Formula & Space group & System & experimental value & Method & Remark & Result \\
\hline
a-Si3N4 with 4.3 NH2 sites and 4.3 NH sites per nm² of surface & - & C atom (in C6O6W; bonded to O and W; 4.3 Å above the adsorbate-free surface's top heavy atom) of reacted W(CO)6 (inserted into a surface Si-N bond), adsorption density 0.86 nm⁻² & - & r2SCAN ΔSCF on r2SCAN+rVV10 geometries & its lab check passed, but had no case like this; one small patch, and a learned potential made the glass; the surface is metastable, as it has a lower form; other products may be lower & core-level C 1s binding energy (from the vacuum level of the adsorbate-free surface, calibrated to one measured line) 289.99 eV \\
wurtzite Al0.75Sc0.25N containing 8.33 at.% boron relative to total cations & - & unstressed single-domain crystal, disorder represented by a single Al32Sc12B4N48 quasirandom cell & - & r2SCAN+rVV10 & not checked against measurements & piezoelectric constant e33 2.25 C/m²; piezoelectric constant e31 -0.60 C/m²; piezoelectric constant e15 -0.26 C/m²; piezoelectric constant e31,f of a clamped film -1.73 C/m² \\
amorphous indium gallium zinc oxide with an atomic ratio of In:Ga:Zn = 1:1:4 & - & Zn atom (bonded to 5 O; 3.94 Å from the defect) at interstitial H (charge -1; as H on metal; nearest metals Ga at 1.5 Å, Ga at 2.3 Å, Zn at 2.5 Å, Zn at 3.0 Å and Ga at 3.1 Å) & - & LAK on r2SCAN geometries & such values missed their lab check; a learned potential made the glass; usually not the lowest form at this charge & quadrupole coupling C_Q of ⁶⁷Zn 15.4 MHz \\
α-cristobalite SiO2(101) at a single-silanol coverage of 4.9 groups/nm² & - & etch step (*O)Si(CH3)3 + HCl(g) → *OH + SiCl(CH3)3(g) (HCl breaking the last Si-O back bond), lateral cell size: 1.63 nm² & - & transition-state theory on HSE06-D3(BJ)//r2SCAN+rVV10 with a ωB97M-V cluster correction & r2SCAN+rVV10 missed its lab check on barriers & log10 of the rate of crossing the barrier in s⁻¹ (from the gas at 1 Torr, per free site, 25 °C) -16.0; log10 of the rate of crossing the barrier in s⁻¹ (from the gas at 1 Torr, per free site, 250 °C) -8.3; log10 of the rate of crossing the barrier in s⁻¹ (from the gas at 1 Torr, per free site, 600 °C) -4.1; log10 of the rate constant of crossing the barrier in s⁻¹ (from the adsorbed state, 25 °C) -7.9 \\
W3CoB3 & Cmcm & r²SCAN geometry, a < b < c setting & - & HSE06 + Boltzmann transport with a constant relaxation time & the same calculation in r2SCAN missed its lab check on Hall coefficients for a constant mean free path; the mean Hall coefficient's sign depends on the scattering that is assumed & ordinary weak-field Hall coefficient at 295 K (negative if electron-like) (field along a) 10.2 ×10⁻¹⁰ m³/C; ordinary weak-field Hall coefficient at 295 K (negative if electron-like) (field along b) -0.364 ×10⁻¹⁰ m³/C; ordinary weak-field Hall coefficient at 295 K (negative if electron-like) (field along c) -9.06 ×10⁻¹⁰ m³/C; ordinary weak-field Hall coefficient at 295 K (negative if electron-like) (averaged over directions) 0.257 ×10⁻¹⁰ m³/C \\
monoclinic HfO2 & P21/c & S on O's site, charge -1, spin 1/2, on the O site with 3 Hf at a mean 2.08 Å, about C1 symmetry, nucleus: Hf with 7 O at 2.05 to 2.26 Å, 5.58 Å from the atom with the most spin & - & DD-PBE0 on HSE06 geometries & - & net spin on the atom (in its Voronoi cell) 0.006 electrons \\
(11-20) 180° domain wall in wurtzite ZnO & - & armchair domain wall between opposite polarities, +5% biaxial strain transverse to the polar axis & - & r2SCAN+rVV10 & not checked against measurements; small changes of the gap are unreliable & calculated band gap (of a single domain, on the supercell's k-mesh) 1.3 eV; calculated band gap (with the walls, on the supercell's k-mesh) 1.2 eV; valence band edge relative to a single domain's 0.01 eV; conduction band edge relative to a single domain's 0.01 eV \\
a-TiO2 (4.1 OH/nm²) & - & bis(ethylcyclopentadienyl)ruthenium adsorbed on a full inhibitor layer of acetic acid (bound by AcOH + OH* → C2H3O2* + H2O; 4.1 per nm²), 1.46 nm² slab cell, gas phase at 10 Pa & - & transition-state theory on optB88-vdW//r2SCAN+rVV10 & not checked against measurements; one patch of a glass that a learned potential made; with estimated vibrations & log10 of the equilibrium fractional coverage by the intact molecule, ignoring reactions (250 °C) -3.0 \\
gas-phase dissociative ionization e⁻ + Fe(C4H6)(CO)3 → Fe(CO)3 + 1,3-C4H6⁺ + 2 e⁻ & - & ligand: butadiene & - & r2SCAN-D4//ωB97X-D3(BJ) & not checked against measurements; the double hybrid and the other functionals disagree & thermochemical threshold energy at 0 K 11.28 eV \\
Al5Mo & R-3c & molybdenum on the aluminum site (Mo_{Al}), 12c sublattice of Al & - & PBEsol + dilute-defect thermodynamics & not checked against measurements & effective formation energy at low temperature (stoichiometric crystal) 2.16 eV \\
α-MoSi2 & I4/mmm & S on Mo's site & - & RPBE & not checked against measurements & lowest principal value of the elastic dipole (positive if it expands the crystal) 7.8 eV; middle principal value of the elastic dipole (positive if it expands the crystal) 7.8 eV; highest principal value of the elastic dipole (positive if it expands the crystal) 12.1 eV \\
amorphous TiSi2O6 & - & reaction Ti-O + H2O → Ti-OH + H-O of one molecule with one Ti-O bond, at one 1.75 Å bond picked for a low transition state, with the attacked Ti bonded to 4 O, and the leaving O to 2 Ti at an angle of 99° to the bond, with the molecule beside it, before it reacts & - & r2SCAN+rVV10 & a learned potential made the glass; other bonds change too & Bader charge of the attacked Ti 2.28 e; Bader charge of the leaving O -1.05 e; Bader charge of the molecule's O -1.29 e; Bader charge of the transferred H 0.67 e \\
diamond cubic Si & Fd-3m & interstitial Cu, net spin 0 μB at charge +1 and 1 μB at charge 0 & Si (Fd-3m): defect level below the conduction band = 0.15 eV (for Cu, donor, interstitial Cu) & HSE06 & depends on the cell's size & transition level above valence band (+1/0) 1.04 eV; transition level below conduction band (+1/0) 0.10 eV \\
half-Heusler MgPdSb & - & r2SCAN-optimized geometry & - & r2SCAN+SOC + Boltzmann transport with a constant mean free path & not checked against measurements & transverse orbital magnetoresistance Δρ/ρ (averaged over three axes, with field times mean free path at 100 T nm) 0.51 %; transverse orbital magnetoresistance Δρ/ρ (averaged over three axes, with field times mean free path at 1000 T nm) 19 %; longitudinal orbital magnetoresistance Δρ/ρ (averaged over three axes, with field times mean free path at 100 T nm) 0.51 %; longitudinal orbital magnetoresistance Δρ/ρ (averaged over three axes, with field times mean free path at 1000 T nm) 15 % \\
HCOO adsorbed on Mo(110) & - & periodic surface cell of 1.12 square nanometres & - & optB88-vdW//rev-vdW-DF2 & lies above a mixture of thinner and denser layers in rev-vdW-DF2 & mean formation energy per adsorbate (5.3 per nm², against H2O(g), CH4(g) and H2(g)) -0.15 eV; mean formation energy per adsorbate (8.9 per nm², against H2O(g), CH4(g) and H2(g)) 0.37 eV \\
amorphous In-Zn-O with In:Zn = 1:2 & - & O atom (bonded to 1 In and 3 Zn; 2.76 Å from the defect) at an O vacancy holding one H (charge +1; as H on metal; the missing O was bonded to 1 In and 3 Zn; nearest metals Zn at 1.6 Å, Zn at 2.3 Å, In at 2.3 Å, Zn at 2.9 Å and Zn at 3.6 Å) & - & HSE06 on r2SCAN geometries & such values missed their lab check; a learned potential made the glass; includes a lasting rearrangement of the glass & quadrupole coupling C_Q of ¹⁷O 2.27 MHz \\
W native oxide, modeled as a-WO3 with 4.1 OH/nm² & - & reaction O-H* + Ru(dmpd)2 → O-Ru(dmpd)* + Hdmpd (Ru(dmpd)2 = bis(2,4-dimethylpentadienyl)ruthenium), 1.46 nm² periodic slab model & - & rev-vdW-DF2//r2SCAN+rVV10 & not checked against measurements; one patch of a glass that a learned potential made & reaction energy (from the separated reactants to the adsorbed products) -1.16 eV; reaction energy (from the separated reactants to the separated products) -0.14 eV; desorption energy of the gaseous product 1.01 eV \\
aqueous conversion of [In(C3H7NO2)(OH)(H2O)4]²⁺ (octahedral, singlet, ligand bound by 1 carboxyl O, protonated at amine N) to [In(C3H7NO2)(OH)(H2O)3]²⁺ (octahedral, singlet, ligand bound by 2 carboxyl O, protonated at amine N) & - & balanced by liquid water; ligand, in any protonation state: β-alaninate & - & PBE0-D3(BJ)/SMD//B3LYP-D4 with no outer waters & not checked against measurements & standard Gibbs energy change at 25 °C 5.3 kJ/mol \\
gas-phase dissociative electron attachment e⁻ + tBuCOOH → (CH3)3CCO2 + H⁻ & - & parent molecule: pivalic acid & - & r2SCAN-D4//ωB97X-D3(BJ) & not checked against measurements & thermochemical threshold energy at 0 K 3.54 eV \\
Cu2Al3 & P-3m1 & complex of one Al atom on an Cu site and one Cu vacancy & - & r2SCAN & this method missed its lab check on diffusion in compounds & effective formation energy (stoichiometric crystal at 300 °C) 1.59 eV \\
hydroxyl-terminated α-Al2O3(0001) (15.3 μ-OH/nm²) & - & band of the skeletal bend at Al bonded to six O (mixed with the Al-O stretch of OH bonded to two Al and Mo; Al-O stretch of O bonded to two Al and Mo; one mode per cell) at the reacting site after the step O-H* + O-MoF5* → (O)2MoF4* + HF (earlier: MoF6 binds at O-H and loses F as HF), slab model with a cell area of 1.4 nm² & - & PBEsol & such values missed their lab check in r2SCAN+rVV10; the product may have lower forms; less sure, as it couples to atoms that were held & harmonic wavenumber 632 cm-1 \\
amorphous Y2Si2O7 & - & reaction Y-O + H2O → Y-OH + H-O of one molecule with one Y-O bond, at one 2.37 Å bond picked as typical, with the attacked Y bonded to 7 O, and the leaving O to 1 Si and 2 Y at angles of 87° and 129° to the bond & - & r2SCAN on r2SCAN+rVV10 geometries & not checked against measurements; a learned potential made the glass; other bonds change too; the search is unsure in glasses with a metal & energy of the molecule beside the bond before it reacts (relative to the free gas and the empty glass) 1.03 eV \\
Be and Hf co-doped wurtzite AlN (8.33% and 8.33% of cation sites, respectively) & - & unstressed, disorder represented by a single Al40Be4Hf4N48 quasirandom cell & - & r2SCAN & the same calculation in r2SCAN+rVV10 missed its lab check & optical permittivity perpendicular to c 4.52; optical permittivity along c 4.78 \\
ZrO2 (polar orthorhombic Pca2₁) doped with Sr on 3.12% of the cation sublattice and charge-balanced by vacancies on 1.56% of O sites & - & zero stress, single Zr31SrO63 SQS, single domain, axis 1 ∥ long axis, axis 3 ∥ P (fluorite reference) & - & LDA & not checked against measurements & elastic constant C44 83 GPa; elastic constant C55 85 GPa; elastic constant C66 116 GPa \\
Al & Fm-3m & interstitial-substitutional O-P pair (P on the Al site), pair at 2.70 Å in a cell of 108 lattice sites, no bridging host atoms, 3 Al in the first shell of O & - & r2SCAN & - & displacement of P off the lattice site 0.64 Å \\
amorphous In-Ga-Zn oxide (In:Ga:Zn = 3:1:1) & - & Zn atom (neighbours O at 1.88, 1.95 and 1.96 Å; H at 1.73 Å; nearest metal Zn at 2.89 Å; 1.73 Å from the defect) at an O vacancy holding one H (charge 0; as H on metal; the missing O was bonded to 3 In; nearest metals In at 1.9 Å, In at 2.1 Å, In at 2.5 Å, Zn at 2.6 Å and In at 3.6 Å) & - & HSE06 on r2SCAN geometries & a learned potential made the glass; this form is never the stable one in HSE06 & net s spin on the atom (in its PAW sphere) 0.002 electrons; net p spin on the atom (in its PAW sphere) 0.006 electrons; net d spin on the atom (in its PAW sphere) 0.004 electrons \\
amorphous In-Ga-Zn oxide (In:Ga:Zn = 1:2:1) & - & O vacancy (charge +1; the missing O was bonded to 2 Ga and 1 Zn; nearest metals Ga at 1.6 Å, Zn at 2.6 Å, Ga at 2.7 Å, Ga at 2.9 Å and Ga at 3.1 Å) & - & HSE06 & not checked against measurements; a learned potential made the glass & energy relative to the mean of the two neighbouring charge states (positive if this form is never stable) 0.47 eV \\
the reaction Al(C2H5)F* → AlF* + C2H5* on Al/Co-terminated CoAl(110) & - & - & - & optB88-vdW//rev-vdW-DF2 & this method puts whole depositions too far uphill & reaction energy (each species adsorbed separately) -0.06 eV \\
melt-quenched amorphous InGaZnO4 (quench rate 270 K/ps) & - & Zn atom (bonded to 3 O; to 4 O without the defect; 1.75 Å from the defect) at an O vacancy (charge 0; the missing O was bonded to 1 In, 1 Ga and 2 Zn; nearest metals In at 1.6 Å, Zn at 1.8 Å, Ga at 2.3 Å, Zn at 2.8 Å and Ga at 3.4 Å) & - & LAK on r2SCAN geometries & such values missed their lab check; a learned potential made the glass & quadrupole coupling C_Q of ⁶⁷Zn -23.3 MHz \\
Ir–(cyclic C(CHCH3)CHCHCHCH) fragment on the Ir(211) surface & - & - & - & optB88-vdW//rev-vdW-DF2 & the same calculation in rev-vdW-DF2 missed its lab check & formation energy (against Ir(s), CH4(g) and H2(g)) 4.55 eV \\
intermediate of the gas-phase reaction SiCl(CH3)3 + Si(NH2)(OSiH3)3 → Si(CH3)3(NHSi(OSiH3)3) + HCl & - & singlet, whose only reacting bonds are the old H-N and the new Si-N; second reactant: a molecular model of an amino group on oxide; surface modeled: silicon oxynitride & - & PBE0-D3(BJ)//ωB97X-D3(BJ) & not checked against measurements & enthalpy at 298 K relative to the separated reactants 10.4 kJ/mol \\
gas-phase reaction SnCl3(NEtMe) → SnCl3(NHMe) + C2H4 & - & - & - & CCSD(T)//PBE0-D3(BJ) & not checked against measurements & reaction enthalpy at 298 K 80.1 kJ/mol \\